Simulation summary

[PW91] Al2PtRh (C2/m): density of states within about 0.2 eV of the Fermi level = 0.576 states/eV per atom, mean Fermi velocity = 5.094 10⁵ m/s
[SCAN] BaPt5 (P6/mmm): density of states within about 0.2 eV of the Fermi level = 0.510 states/eV per atom
[LDA] NbO2 (I4_1/amd): density of states within about 0.2 eV of the Fermi level = 0.262 states/eV per atom
[AM05] hexagonal MnTe (remark: doubtful): density of states within about 0.2 eV of the Fermi level = 0.180 states/eV per atom